DFT results

| formula | symmetry | method | result |
|---|---|---|---|
| HoMnGe | Pnma | r²SCAN | electrons per atom (filled shells, Ho 5d) 2.3; band centre from the Fermi level (filled shells, Ho 5d) -2.31 eV; electrons per atom (filled shells, Mn 3d) 5.5; band centre from the Fermi level (filled shells, Mn 3d) -3.14 eV; electrons per atom (filled shells, Ge 4s) 1.4; band centre from the Fermi level (filled shells, Ge 4s) -9.03 eV |
| TiNiPtAl | F-43m | r²SCAN | electrons per atom (filled shells, Ti 3d) 2.9; band centre from the Fermi level (filled shells, Ti 3d) -2.86 eV; electrons per atom (filled shells, Ni 3d) 8.9; band centre from the Fermi level (filled shells, Ni 3d) -2.01 eV; electrons per atom (filled shells, Pt 5d) 8.9; band centre from the Fermi level (filled shells, Pt 5d) -4.72 eV |